Task: estimate the ωB97M-V//r2SCAN+rVV10 result for CF$_{4}$ on an a-SiO$_{2}$ surface with an OH density of 4.1 nm⁻² (coverage 0.69 per nm², intact) (remark: the same calculation in r2SCAN+rVV10 missed its lab check; one small patch, and a learned potential made the glass; the surface is metastable, as it has a lower form).
Answer: adsorption energy, negative when adsorption is favourable -0.35 eV

Q: What does rev-vdW-DF2//r2SCAN+rVV10 give for HCOOH on fluorinated α-Al$_{2}$O$_{3}$(0001), bridging F density 15.3 × 10¹⁴ cm⁻² (coverage 0.73 per nm², intact) (remark: not checked against measurements)?
A: The adsorption energy, negative when adsorption is favourable is -0.21 eV.

Q: What does r2SCAN+rVV10 give for MgCp2 adsorbed on Si(100)-(2×1), with one OH and one H on each dimer, and every OH on the same side of the row (coverage 0.85 per nm², intact) (remark: not checked against measurements)?
A: The adsorption energy, negative when adsorption is favourable is -0.69 eV.

Q: What does rev-vdW-DF2//r2SCAN+rVV10 give for SiF$_{2}$ adsorbed on the clean m-HfO$_{2}$($\bar{1}$11) surface (coverage 0.76 per nm², intact) (remark: not checked against measurements; a bond of the surface opens)?
A: The adsorption energy, negative when adsorption is favourable is -0.06 eV.